We ran DFT (LDA) on Cu4GaNbO8 [I-4m2] (remark: doubtful: it includes the strain energy of another functional's geometry) and found that its formation enthalpy is -1.40 eV atom⁻¹.
When BaFe2Ge2O8 [P-3c1] is calculated with DFT-r2SCAN, the net magnetic moment μ is 0.00 μB per atom.
We ran HSE06@PBE on BaPbZr2O6 [Amm2] and found that its calculated bandgap energy is 5.11 eV.
When MnFe2PdB2 [Cmm2] (+1% biaxial strain in the (100) plane) is calculated with DFT-PBEsol, the volume per atom is 9.6 Å³ per atom.
When BiSb [P2_1/m] is calculated with DFT-PBE, the volume per atom is 34.6 Å³ per atom.
When PbTiO3 [Pm-3m] (constrained to the PbZrO3 lattice) is calculated with PBE0, the calculated lowest direct band-gap energy E_dir is 3.526 eV.
When a two-dimensional crystal of GeSe2 is calculated with CHGNet 0.3.0 (machine-learned potential) (remark: without LO-TO splitting), the highest-frequency Γ mode without LO–TO splitting is 186 cm⁻¹.
When Mo4SSe3Te4 [Pm] (-2.4% uniaxial strain along [010]) is calculated with rev-vdW-DF2, the calculated bandgap energy is 0.31 eV.